Simulation summary

Ge2BiSbTe6 (Cm, monoclinic) was studied in PET-OMat-S (machine-learned potential), where its isotropic shear modulus μ (Hill approximation) equals 16.44 GPa, its Hill-averaged Young's modulus equals 41.63 GPa, its ω_max(Γ) of the simulation cell equals 144.9 1/cm, its mixing enthalpy with respect to C2/m GeBiTe3 and C2/m GeSbTe3 equals 1.121 meV atom⁻¹, its Hill-averaged Poisson ratio equals 0.266 and its longitudinal acoustic velocity (polycrystalline average) equals 2.825 km s⁻¹. HfIrCuAl (F-43m) was studied in PET-OMAD-S (machine-learned potential), where its isotropic shear modulus μ (Hill approximation) equals 30.29 GPa, its Hill-averaged Young's modulus equals 85.87 GPa, its c11 equals 192.8 GPa, its c12 equals 163.6 GPa, its c44 equals 49.18 GPa and its Hill-averaged Poisson ratio equals 0.417. Within MACE-MPA-0 (machine-learned potential), Mn4Fe4PdPtNi2 (Cm, monoclinic) is found to have an isotropic shear modulus μ (Hill approximation) of 68.93 GPa, a Hill-averaged Young's modulus of 175.4 GPa, an ω_max(Γ) of the simulation cell of 248.7 1/cm, a mixing enthalpy with respect to Amm2 Mn2Fe2PtNi and Amm2 Mn2Fe2PdNi of -1.415 meV atom⁻¹, a Hill-averaged Poisson ratio of 0.272 and a longitudinal acoustic velocity (polycrystalline average) of 4.837 km s⁻¹. PbZnTe2 (P3m1) was studied in PET-OMAD-S+D3(BJ) (machine-learned potential), where its isotropic shear modulus μ (Hill approximation) equals 12.48 GPa, its Hill-averaged Young's modulus equals 33.12 GPa, its c11 equals 59.95 GPa, its c12 equals 28.46 GPa, its c13 equals 18.44 GPa and its c33 equals 43.49 GPa. Within rVV10, InSnGaF6 (P3) is found to have an isotropic shear modulus μ (Hill approximation) of 10.92 GPa, a Hill-averaged Young's modulus of 28.07 GPa, a c11 of 53.81 GPa and a c12 of 34.71 GPa. Within PBEsol, zinc-blende InP is found to have an isotropic shear modulus μ (Hill approximation) of 31.99 GPa, a Hill-averaged Young's modulus of 82.64 GPa, a c11 of 93.25 GPa, a c12 of 52.50 GPa, a c44 of 43.30 GPa and a Hill-averaged Poisson ratio of 0.292. As measured, it has a shear modulus of 34 GPa, a Young's modulus of 93.8 GPa (zincblende, isotropic polycrystal average), a C11 of 102.2 GPa (zinc-blende, single crystal, 298 K, average of three measurements, ultrasound velocity), a C12 of 56.1 GPa (zincblende, 300 K), a C44 of 46 GPa (cubic ZnS structure) and a Poisson's ratio of 0.369 (zincblende, 300 K, stress and strain within {111} plane; derived from measured elastic constants, ultrasonic wave velocity). Within r2SCAN, AgHg2GaS2Se2 (Cm, monoclinic) is found to have an isotropic shear modulus μ (Hill approximation) of 14.50 GPa, a Hill-averaged Young's modulus of 39.38 GPa, a Hill-averaged Poisson ratio of 0.358, a longitudinal acoustic velocity (polycrystalline average) of 3.169 km s⁻¹, a S-wave velocity of the polycrystalline material of 1.490 km s⁻¹ and a Debye temperature from elastic constants of 169.8 K. Within PBEsol, Cs3RbPd2H8 (P-4, tetragonal) is found to have an isotropic shear modulus μ (Hill approximation) of 5.37 GPa, a Hill-averaged Young's modulus of 14.22 GPa, an ω_max(Γ) of the simulation cell of 1854 1/cm, a mixing enthalpy with respect to P42/mnm Cs2PdH4 and P42/mnm Rb2PdH4 of 1.997 meV atom⁻¹, a Hill-averaged Poisson ratio of 0.324 and a longitudinal acoustic velocity (polycrystalline average) of 2.358 km s⁻¹.